Simulation summary

According to r²SCAN+SOC, the rhombohedral Nb3C2(0001) surface (space group R-3c) (d_slab = 7.5 Å) has a density of states N(E) averaged over approximately E_F ± 0.2 eV of 0.742 states/eV per atom.
According to PET-OMAD-S+D3(BJ) (machine-learned potential), a substitutional P impurity at the Te site (next to 2 Cd and 2 Zn) in orthorhombic Cd3ZnS2Te2 (space group Pmm2) (substituted fraction x = 1/8) has a ΔE_sub of 0.85 eV.
At the DFT-LDA level, rhombohedral B4PAs2Sb (space group R3m) shows a directionally averaged hole effective mass (harmonic mean) of 0.290 m_e.
According to WC, orthorhombic LaLuRh5B4 (space group Fmm2) has a density of states N(E) averaged over approximately E_F ± 0.4 eV of 0.346 states/eV per atom.
At the rVV10 level, Sn3ZnO4 (space group Amm2) shows a bulk modulus K of 32 GPa.
According to MGGAC, TiTaNb (space group I4mm) has a density of states N(E) averaged over approximately E_F ± 0.2 eV of 1.764 states/eV per atom and an average band velocity magnitude at E_F of 3.242 10⁵ m/s.
According to MACE-MPA-0 (machine-learned potential), a substitutional Nb impurity at the Si site in L12 Ni3Si (substituted fraction x = 1/8) has a ΔE_sub of 0.84 eV.
According to DFT (PBEsol), Ag2Al (space group P4/nmm) has an atomic volume of 16.4 Å³ per atom.
At the HISS level, rhombohedral CrAuF6 (space group R-3) shows a theoretical E_gap (HOMO-LUMO) of 3.844 eV and a largest on-site spin moment of 2.543 μ_B.
According to DFT-LDA, a neutral Pt vacancy defect (site 3 of 3) in trigonal HfPt3Se5Te3 (space group P3m1) (supercell of 36 atoms) has a density of states N(E) averaged over approximately E_F ± 0.4 eV of 0.374 states/eV per atom.
According to hybrid DFT (HSE06), tetragonal Co4NiIn5 (space group P4/mmm) has a magnetic moment per atom of 0.60 μB/atom.
At the DFT (r2SCAN) level, trigonal BaHfV2O8 (space group P-3m1) shows a second-order elastic constant C13 of 37.73 GPa, a second-order elastic constant C33 of 98.93 GPa, a second-order elastic constant C44 of 28.50 GPa and a Poisson's ratio (Hill) of 0.310.
According to r²SCAN+D3(BJ), a 2D slab of 1T-TiS2 (thickness of 3 layers) has a theoretical lowest direct bandgap of 0.625 eV.
At the DFT (PBEsol) level, monoclinic Ta2CrFe2Ru (space group C2/m) shows a formation energy per atom of -0.19 eV per atom.
According to hybrid DFT (HSE06), Ti15RhAl8C8 (space group P3m1) has a density of states N(E) averaged over approximately E_F ± 0.4 eV of 0.341 states/eV per atom.
According to MVS, a sheet of Hf3TiS4Se4 (space group Cm) (2 layers) (remark: doubtful) has an ionization energy of 6.32 eV.
At the mBJ level, monoclinic LaTaO4 (space group P2_1/c) shows a theoretical max. energy gap near E_F of 4.540 eV and a theoretical E_gap (HOMO-LUMO) of 4.540 eV.
According to DFT (PBEsol), hexagonal BaAl2Ga2O7 (space group P6_3/m) has a formation energy per atom of -2.61 eV per atom.
At the OFR2 level, K substituting for Sr in Sr2Pt3Sn (space group R-3m) (1 in 8) shows a density of states N(E) averaged over approximately E_F ± 0.4 eV of 0.429 states/eV per atom.
According to DFT (PBEsol), a (10-10)-cut slab of La2Ir (thickness ≈ 11 Å, Lu substituted for the outermost La) has an E_vac − E_F of 3.14 eV.
At the hybrid DFT (HSE06) level, a substitutional Rb impurity at the K site (site 2 of 2) in tetragonal K2NaNbO4 (space group I-4) (substituted fraction x = 1/10) (remark: doubtful: it includes the strain energy of another functional's geometry) shows a ΔE_sub of 0.07 eV.
At the PBEsol+DMFT level, Cr substituting for Sb (3-fold site) in stibnite Sb2S3 (space group Pnma) (1 in 16) shows a largest lasting magnetic moment of any d shell in the paramagnetic regime of 3.132 μ_B and an instantaneous d-shell moment (maximum over sites) of 3.323 μ_B.
According to MACE-MPA-0+D3(BJ) (machine-learned potential), monoclinic Mg2AlGaS5 (space group C2/m) has an atomic volume of 19.7 Å³ per atom.
According to DD-RSH-CAM, Zr substituting for Ta in Ba4Ta2O9 (space group P63/m) (1 in 4) has a theoretical E_gap (HOMO-LUMO) of 3.859 eV, a total magnetization of the cell of 1 μ_B and a largest on-site spin moment of 0.610 μ_B.